Computed values

r2SCAN + a Boltzmann size-effect model predicts that CaNiIn₄ [Cmcm] (monocrystalline with (111) top facet, current flow in the plane of that facet and normal to [10-1], zero surface specularity) (remark: not checked against measurements; its bulk resistivity comes from a calculation that missed its lab check) has a ρ(295 K) of a square wire, w = h = 5 nm of 58.5 micro-ohm cm, a ρ(295 K) of a square wire, w = h = 10 nm of 40.0 micro-ohm cm and a ρ(295 K) of a square wire, w = h = 20 nm of 30.2 micro-ohm cm.
RPBE ΔSCF on r2SCAN+rVV10 geometries predicts that a surface W atom (bonded to 10 W, and to 2 C of the adsorbate; 0.1 Å above the adsorbate-free surface's top heavy atom; one of 2 alike) beside intact adsorbed Pt(MeCp)Me3 on bare W(110) (coverage 0.88 per nm²) (remark: its lab check passed, but had no case like this; partly dissociated, with a bond stretched by over 18%; at best metastable, as a reacted form is lower) has a BE(W 4f7/2) relative to the Fermi edge with single-line experimental calibration of 31.17 eV and a W 4f7/2 relative binding energy (substrate line set to zero) of -0.22 eV.
r2SCAN+rVV10 predicts that Cl-covered Co(0001) at a coverage of 9.5 Cl atoms/nm², starting from the clean surface (surface area of 0.63 nm² per cell) (remark: this method missed its lab check on level shifts) has a work function (WF) of 5.35 eV and a work function change relative to the unmodified surface of 0.28 eV.
RPBE//rev-vdW-DF2 gives Ni(EtCp)2 adsorbed on Al/Ni-terminated NiAl(110) precovered with 11.0 H per nm² (in-plane cell area 1.64 nm²) (remark: the same calculation in rev-vdW-DF2 missed its lab check on clean surfaces) an adsorption energy (negative values indicate binding) of 0.27 eV and a coverage-induced change in adsorption energy from the clean surface (positive if weaker) of 0.10 eV.
LAK on r2SCAN geometries gives an In atom (bonded to 5 O at 2.12 to 2.18 Å) in amorphous 1:4:1 indium-gallium-zinc oxide (quenched sample no. 5, free of defects) (remark: such values missed their lab check, which had only other elements; a learned potential made the glass) a quadrupole coupling constant C_Q of ¹¹⁵In of -187 MHz.
ωB97X-D3(BJ) predicts that gas-phase ligand exchange between Mo(CH₂CHCH₂)₄ and Si₂H₆ to form MoH(CH₂CHCH₂)₃ and CH₂CHCH₂SiH₂SiH₃ has a ΔS_rxn at 298 K and 1 bar of 78.4 J/(mol K) and a ΔZPE of reaction of -11.1 kJ/mol.
r2SCAN+rVV10 predicts that one H2 molecule in amorphous GeSe (at one cell's bottleneck, in a ring of 9 Ge and 4 Se atoms, centred 1.87 Å from the nearest atom of the undisturbed glass, closest contact H to Se 2.27 Å, at the transition state) (remark: a learned potential made the glass) has a highest harmonic eigenfrequency of the guest with the glass immobilised of 4030 cm-1, a harmonic vibrational frequency of the guest's 2nd highest mode with the glass atoms frozen of 710 cm-1, a 3rd largest harmonic wavenumber of the guest species with the host immobilized of 490 cm-1, a 4th highest harmonic vibrational wavenumber of the guest in the rigid glass of 450 cm-1 and a 5th highest harmonic vibrational wavenumber of the guest in the rigid glass of 330 cm-1.
r2SCAN ΔSCF on r2SCAN+rVV10 geometries predicts that a W atom (in Cl4W; bonded to 4 Cl, and to 3 Rh of the surface) of the adsorbed product of the step WCl5 → WCl4* + Cl* on bare (111)-oriented rhodium surface (at a coverage of 1.01/nm²) (remark: its lab check passed, but had no case like this; its calibration, in a metal, may not carry over; the product may have lower forms; less sure for a transition metal in a compound) has a BE(W 4f7/2) relative to the Fermi edge with single-line experimental calibration of 32.50 eV.
harmonic transition-state theory on optB88-vdW//rev-vdW-DF2 predicts that the elementary step CH₃NC(CH₃)O* + O* → CH₃C(O)NCH₂* + OH* on Ni(111) (remark: the same calculation in rev-vdW-DF2 missed its lab check on barriers; the program warned about an electronic state) has a log10(kf/s⁻¹) at 200 °C, per site at unit coverages of -1.6, a log10(kf/s⁻¹) at 300 °C, per site at unit coverages of 0.8, a log10(kf/s⁻¹) at 400 °C, per site at unit coverages of 2.5 and a lg(k_rev/s⁻¹) at 300 °C, site-normalised, unit coverages of 3.2.
r2SCAN on r2SCAN+rVV10 geometries predicts that a C atom (bonded to 3 C) of intact adsorbed benzaldehyde on hydroxylated monoclinic ZrO₂(-111) surface (4.5 bridging OH/nm²) (at a coverage of 0.75/nm²) (remark: a bond of the surface opens) has a Bader effective charge of carbon in the ground state of 0.00 e, a QTAIM charge of C in the presence of the core hole, including the hole's charge of -1.18 e and a gain in QTAIM electron population of the adsorbate due to the core hole (exaggerates the charge transfer) of 0.18.
HSE06-D3(BJ)//r2SCAN+rVV10 with a ωB97M-V cluster correction gives the reaction O-GaMe2* + MeNH2 → O-GaMe(NHMe)* + CH4 (co-reactant's ligand exchange; following O-H* + GaMe3 → O-GaMe2* + CH4; the grafted Ga is bonded to one O and one OH of the surface) on α-cristobalite SiO2(101) with 4.9 single silanols per nm² (1.63 nm² cell) (remark: not checked against measurements) a net energy change from isolated reactants to isolated products of -0.29 eV, an E(adsorbed products before desorption) − E(separated reactants) of -0.41 eV and a desorption energy of the gaseous byproduct of 0.11 eV.
r2SCAN+rVV10 gives Sr₃Ti₂O₇ in the Ruddlesden-Popper structure with potassium on strontium sites and tantalum on titanium sites (2 K and 2 Ta in 2 formula units) (most stable ordering found, fully relaxed to zero stress, space group C2, a ≤ b in the undistorted Ruddlesden-Popper cell) (remark: this method missed its lab check) a proportion of the ionic dielectric response along a arising from the soft phonon of 0.15.
TASK on r2SCAN+rVV10 geometries gives the W/o-ZrO₂/W stack in short circuit ((001)-oriented Pca2_1 film, (110)-oriented metal) (8 cation planes thick, bcc W strained to fit the film, abrupt single-domain model, polarization counted from cubic fluorite, with 1/2 H added for each outermost cation at its top interface, polarized away from the top interface) (remark: the same calculation in HSE06 missed its lab check) an electron Schottky barrier height with polarization pointing away from the interface of 1.86 eV, a Schottky barrier for electrons ΦBn (P toward the contact) of 2.26 eV, a depth of the valence-band maximum below the electrode Fermi level (P away from the interface) of 3.26 eV and a hole barrier height for polarization directed toward the interface of 2.87 eV.
optB88-vdW//rev-vdW-DF2 gives the dissociation of adsorbed CH₃OH into adsorbed CH₂OH and H on Cl-precovered Mo(110) (5.3 Cl atoms per nm²) (in-plane cell area 1.12 nm²) (remark: the same calculation in rev-vdW-DF2 missed its lab check on clean surfaces' barriers; the barrier may be too high, as the path starts above the reactants' lowest state; any barrier to entering the layer is left out) an ETS relative to the gas-phase reactant of 0.32 eV.
r2SCAN on PBEsol geometries predicts that randomly located boron interstitial defects (B_i) in copper dialuminide (CuAl₂) [I4/mcm] (c = 11.9/100 per lattice site) (remark: the interstitials may not be on their most stable site) has an approximate Cu share of the projected DOS at the Fermi level of 50 %, an approximate Al share of the projected DOS at the Fermi level of 36 % and an approximate B share of the projected DOS at the Fermi level of 14 %.
rev-vdW-DF2 gives Pt(CH2)(CH3)(CO)2 adsorbed on Pt(111) (remark: a bond is so stretched that an adsorbate may be little more than its pieces; a ligand is bound by another atom than usual) a total net Bader charge summed over the adsorbate atoms of -0.09 e, an adsorption-induced work function shift Δφ for a surface area of 1.29 nm² per adsorbate of -0.35 eV and an upper end of the adsorbate's harmonic vibrational spectrum of 3060 cm-1.
RPBE//rev-vdW-DF2 predicts that the reaction Ni(dmap)2* + H* → Ni(dmap)* + Hdmap* on Ni/Si-terminated NiSi(111) precovered with 2.6 H per nm² (1.54 nm² cell, Hdmap: 1-dimethylamino-2-propanol, dmap: 1-dimethylamino-2-propoxide) (remark: the barrier may be far too high, as the path may not begin at the reactant's lowest pose; the clean surface's value is doubtful; the barrier may be too low, as DFT didn't follow the whole path; the clean surface was searched harder than the layer; the clean surface's cell may differ in width) has a change in transition-state energy from the clean surface, with both energies relative to the gas of 0.59 eV.
r2SCAN with a full core hole predicts that an O atom (neighbours Ga at 1.94 Å (which has 5 O), Zn at 1.99 Å (4 O), In at 2.15 Å (6 O)) in amorphous 2:3:1 indium-gallium-zinc oxide (quenched structure 5, no defects, broadening of 1 eV, energy axis shifted so the ZnO peak matches experiment) (remark: such values missed their lab check; a learned potential made the glass) has an O K-edge absorption onset at a cross section of 0.25 Mb of 531.47 eV, a centre of gravity of the oxygen K-edge X-ray absorption spectrum over 528–548 eV of 538.65 eV, an E_peak (O K-edge XAS, peak 1 of 3) of 533.9 eV, an energy of the 2nd of 3 maxima in the oxygen K-edge X-ray absorption spectrum of 538.3 eV and an O K-edge absorption peak energy (3rd of 3 peaks) of 540.0 eV.
r2SCAN + T-matrix gives a Sn-for-As substitution in zinc-blende indium(III) arsenide [F-43m] (+1 charge state with 2 unpaired e⁻) (remark: not checked against measurements; the defect's scattering is probably a little low; a charged defect's resonance can depend on the cell's size; leaves out scattering by the defect's spin or reorientation; rough, as its electronic state depends on the k-points; the host's gap nearly or wholly closes in this functional; sensitive to a small gap between the defect's levels) a ν_res, lowest resonant scattering frequency of phonons, sharp or broad, from phase shifts of 1.4 THz.
DFT-r2SCAN predicts that a Ga atom (bonded to 4 O; 3.07 Å from the defect) at an O vacancy with one H 2.1 Å away (charge -1; as H on metal; the missing O was bonded to 2 Ga and 1 Zn; the metals nearest to the vacant site are Ga at 1.4 Å, Ga at 1.4 Å, Zn at 2.1 Å, In at 3.1 Å and Zn at 3.1 Å) in amorphous 1:1:2 indium-gallium-zinc oxide (remark: such values missed their lab check; a learned potential made the glass; metals trap two of the electrons, and in HSE06 such forms are almost never as stable as charge +1; the sign means little, as η is near 1) has a gallium-71 quadrupolar coupling C_Q of 12.7 MHz and a ηQ of 0.99.
HSE06 on r2SCAN geometries predicts that an In atom (bonded to 6 O; 2.70 Å from the defect) at interstitial H (charge +1; as a hydroxyl; nearest metals Zn at 2.2 Å, In at 2.6 Å, In at 2.7 Å, In at 2.7 Å and In at 2.9 Å) in amorphous In-Zn mixed oxide with a molar In-to-Zn ratio of 1:1 (remark: such values missed their lab check, which had only other elements; a learned potential made the glass) has a quadrupole coupling constant C_Q of ¹¹⁵In of 177 MHz.
HSE06 ΔSCF on r2SCAN+rVV10 geometries predicts that a surface Si atom (bonded to H and 3 Si; 1.5 Å below the adsorbate-free surface's top heavy atom) beside reacted trisilylamine (split into FH8NSi3 (with F from the slab, with no bond to the surface) and H (on Si)) on dimerized Si(100) (2×1) with a monolayer of F, one on each dimer atom (at a coverage of 0.85/nm²) (remark: its lab check passed, but had no case like this; other products may be lower) has a Si 2p3/2 binding energy (referenced to the vacuum level of the adsorbate-free surface, calibrated to one measured line) of 105.78 eV and a Si 2p3/2 relative binding energy (substrate line set to zero) of 0.06 eV.
r2SCAN+rVV10 predicts that the band of the antisymmetric Si-C stretch of CH3 bonded to Si (mixed with the rock of CH3 bonded to Si; 2 modes per cell) at the reacting site after the step O-H* + SiMe3(NMe2) → O-SiMe3* + HNMe2 on GaAs(110) with 1 ML OH atop surface Ga and 1 ML H atop surface As (one per site) (in-plane cell area of 1.4 nm²) (remark: the product may have lower forms) has a ν̃_harm of the band's lowest-wavenumber component of 678 cm-1 and a max. harmonic freq. in the band of 689 cm-1.
DFT-r2SCAN gives a Se-for-As substitution in ordered Ga₀.₈₇₅Al₀.₁₂₅As [F-43m] (site 16e of an ordered alloy, neighbours 1×Al and 3×Ga, ⟨d⟩ = 2.45 Å) a Bader charge on Se for defect charge state q = +1 of -1.02 e.